Computed values

When a Si dangling bond (backed by two O and one Si) near the interface of SiO2 on Si(111) (1.4 Å into the amorphous SiO2 from interface 1) is calculated with HSE06 hybrid DFT (remark: one site in one model; one charge is only metastable; this method missed its lab check), the vertical level above valence band of Si (charge -1 to 0) is 1.24 eV, the relaxation energy after the vertical transition (charge -1 to 0) is 0.40 eV and the mass-weighted displacement ΔQ between the charge states (0/-1) is 2.2 amu^½ Å.
When a Si vacancy defect near the (001) Si/Si3N4 interface (d = 3.8 Å into Si from interface 2, 4 bonded Si neighbours) is calculated with HSE06 hybrid DFT (remark: one site in one model; includes a wider rearrangement of the stack; this method missed its lab check), the vertical level above valence band of Si (charge 0 to -1) is 0.83 eV, the relaxation energy after the vertical transition (charge 0 to -1) is 0.15 eV, the vertical level above valence band of Si (charge -1 to 0) is 0.52 eV, the relaxation energy after the vertical transition (charge -1 to 0) is 0.15 eV and the mass-weighted displacement ΔQ between the charge states (0/-1) is 1.4 amu^½ Å.